Calculated properties

OFR2 run on tetragonal Lu₂GeTe (I-42d, tetragonal) finished: enthalpy of formation = -0.61 eV atom⁻¹